First-principles data

r2SCAN meta-GGA gives Cu₂Ni₃ in No. 166 a 3d orbital population per Ni atom (occupied states) of 8.8, a barycentre of the filled part of the Ni 3d band referenced to the Fermi energy of -2.20 eV, a 3d orbital population per Cu atom (occupied states) of 9.8 and a barycentre of the filled part of the Cu 3d band referenced to the Fermi energy of -3.04 eV.
r2SCAN meta-GGA predicts that Fe₄Zr₂HfAs₄ in No. 6 has an electronic density of states at the Fermi level N(EF) of 0.28 per eV per atom.
r2SCAN+rVV10 predicts that PtTaS₅ in No. 63 has a spectral position of the reflectivity minimum of 630 nm and a reflectance at the dip minimum of 34 %.
r2SCAN+U+rVV10 predicts that CsRbCoBr4 in P21/m has an electron effective mass along a direction 9° from [001] of 31 m_0.
r2SCAN meta-GGA predicts that Pd₂Ca₂Sb in No. 15 has a size of the Pd NMR quadrupolar coupling CQ of 243 MHz, a highest Pd NQR frequency of 70.4 MHz, a zz component of the Sb electric-field-gradient tensor in its principal axis system of 10.6 ×10²¹ V/m², a Sb-site field-gradient asymmetry parameter of 0.25, a size of the Sb NMR quadrupolar coupling CQ of 140 MHz and a highest Sb NQR frequency of 41.4 MHz.
r2SCAN meta-GGA predicts that InLa₂Si₂ in No. 55 has an unscreened free-electron (Drude) plasma energy of 2.55 eV, a minimum unscreened plasma energy over polarizations of 1.75 eV, a lowest bulk plasmon energy of 13.53 eV, a total solar absorptance of an opaque surface of 44 %, a visible light transmission (VLT) through a 10 nm film of 21 % and a spectral width of the hyperbolic regime of 0.00 eV.
r2SCAN+rVV10 predicts that Ta2O3(SeO4)2 in R-3m has a ⟨q_Bader⟩(Ta) of 3.12 e, a ⟨q_Bader⟩(Se) of 3.11 e and a ⟨q_Bader⟩(O) of -1.13 e.
r2SCAN+rVV10 gives SnNi₅Te₂ in No. 139 an unscreened free-electron (Drude) plasma energy of 3.14 eV, a minimum unscreened plasma energy over polarizations of 0.99 eV, a lowest bulk plasmon energy of 17.19 eV, a −Re(ε)/Im(ε) at a wavelength of 633 nm of 0.49, a total solar absorptance of an opaque surface of 40 % and a visible light transmission (VLT) through a 10 nm film of 30 %.
r2SCAN meta-GGA predicts that Zn₅PdIr₂Mg₂ in No. 127 has a density of states at the Fermi level with spin-orbit coupling of 0.39 per eV per atom.
r2SCAN+U predicts that PdFeO₄ in No. 109 has a total magnetic moment per atom of 0.68 μ_B/atom.
r2SCAN meta-GGA gives Zn₅Au₈Mn in No. 82 a calculated energy gap including spin-orbit interaction of 0.00 eV.
r2SCAN meta-GGA predicts that Sc4AsO2 in Cccm has a resistivity × MFP, worst axis of 78.8 ×10⁻¹⁶ Ω m².
r2SCAN with spin–orbit coupling gives Ca₆SbAs₃ in No. 36 a r2SCAN band gap with spin-orbit coupling of 1.13 eV.
r2SCAN shifted to the HSE06 gap predicts that BeBaSiO₄ in No. 8 has a refractive index extrapolated to infinite wavelength of 1.66, an electronic dielectric constant of 2.75, an index of refraction n for 589 nm light of 1.67, a zero-frequency electronic birefringence Δn(0) of 0.016, a double refraction for 589 nm light of 0.016 and a Vd of 68.
r2SCAN meta-GGA gives Rh₂Ni₃Fe₃ in No. 47 an iron 3d density of states at the Fermi energy per eV per iron atom of 0.63, a nickel 3d density of states at the Fermi energy per eV per nickel atom of 0.53 and a rhodium 4d density of states at the Fermi energy per eV per rhodium atom of 0.47.
r2SCAN+rVV10 shifted to the HSE06 gap predicts that Ba2LaGaTe5 in P-1 has a refractive index extrapolated to infinite wavelength of 2.68, an electronic dielectric constant of 7.20, an index of refraction n for 589 nm light of 3.07, a zero-frequency electronic birefringence Δn(0) of 0.049, a double refraction for 589 nm light of 0.099 and a threshold energy for direct absorption of 1 per micrometer of 2.30 eV.
r2SCAN+rVV10 shifted to the HSE06 gap gives UP₂S₆ in No. 84 a refractive index extrapolated to infinite wavelength of 2.25, an electronic dielectric constant of 5.05, an index of refraction n for 589 nm light of 2.35, a zero-frequency electronic birefringence Δn(0) of 0.175, a double refraction for 589 nm light of 0.198 and a threshold energy for direct absorption of 1 per micrometer of 2.69 eV.
r2SCAN meta-GGA predicts that BiPd₆Se in No. 166 has a Drude plasma energy ħΩ_p of 4.22 eV, an RMS Fermi velocity of 4.45 ×10⁵ m/s, a ρ0 × λ of 13.1 ×10⁻¹⁶ Ω m², a lowest plasma frequency ωp of 3.92 eV, a max. plasma freq. of 4.37 eV and an electrical resistivity times electron mean free path (ρ·λ) for transport along the best axis of 12.3 ×10⁻¹⁶ Ω m².
r2SCAN+rVV10 predicts that PuHg₂TlBr₈ in No. 2 has a net magnetization of 0.14 T.
r2SCAN meta-GGA predicts that Pu(SeO₃)₂ (plutonium(IV) selenite) in No. 14 has a magnetic moment on the plutonium atom of 3.57 Bohr magnetons.
r2SCAN meta-GGA predicts that PdGdGe in No. 59 has a largest local spin moment inside an integration sphere of 7.10 Bohr magnetons and an energy difference E_non-AM − EAM between the most stable non-altermagnetic and altermagnetic orders of -5.3 meV per magnetic atom.
r2SCAN+U gives Sr3Mn2FeO9 in P-3m1 a net magnetization of 0.81 T and a spin polarization ratio at the Fermi level of -89 %.
r2SCAN meta-GGA gives Sn₅Tl₂La₃ in No. 65 an unscreened free-electron (Drude) plasma energy of 3.98 eV, a minimum unscreened plasma energy over polarizations of 3.09 eV, a lowest bulk plasmon energy of 12.31 eV, a −Re(ε)/Im(ε) at a wavelength of 633 nm of 0.42, a total solar absorptance of an opaque surface of 35 % and a visible light transmission (VLT) through a 10 nm film of 23 %.
r2SCAN meta-GGA predicts that PuLiCsO₃ in No. 11 has a shortest Li–O bond length of 1.91 Å, a shortest Pu–O bond length of 2.12 Å and a shortest Cs–O bond length of 3.16 Å.